Computed values

a-InGaZnO4 model prepared by cooling at 270 K/ps, O atom (bonded to 1 In and 3 Zn at 1.94 to 2.16 Å), defect-free, quenched sample 8; LAK on r²SCAN geometries (remark: such values missed their lab check; a learned potential made the glass); quadrupole coupling C_Q of ¹⁷O 3.14 MHz
a-InGaZnO (In:Ga:Zn = 1:1:4), O atom (bonded to 1 In, 1 Ga and 1 Zn; 3.03 Å from the defect) at an O vacancy holding two H (charge 0; as two H on metals; the missing O was bonded to 2 Ga and 1 Zn; nearest metals Zn at 1.9 Å, Ga at 1.9 Å, Ga at 2.1 Å, Ga at 3.0 Å and Ga at 3.1 Å); LAK on r²SCAN geometries (remark: such values missed their lab check; a learned potential made the glass; includes a lasting rearrangement of the glass); quadrupole coupling C_Q of ¹⁷O 5.29 MHz
amorphous Ga-Zn mixed oxide with a molar Ga-to-Zn ratio of 1:2, O atom (bonded to 1 Ga and 3 Zn; 2.72 Å from the defect) at an O vacancy holding one H (charge -1; as H on metal; the missing O was bonded to 2 Ga and 1 Zn; nearest metals Ga at 1.6 Å, Ga at 1.7 Å, Zn at 2.1 Å, Zn at 2.6 Å and Zn at 3.5 Å); HSE06 on r²SCAN geometries (remark: such values missed their lab check; a learned potential made the glass; metals trap two of the electrons, and in HSE06 such forms are almost never as stable as charge +1); quadrupole coupling C_Q of ¹⁷O 4.17 MHz
amorphous In-Ga mixed oxide with a molar In-to-Ga ratio of 1:1, O atom (bonded to 1 In and 2 Ga at 1.84 to 2.12 Å), defect-free, quenched sample 1; HSE06 on r²SCAN geometries (remark: such values missed their lab check; a learned potential made the glass); quadrupole coupling C_Q of ¹⁷O 3.89 MHz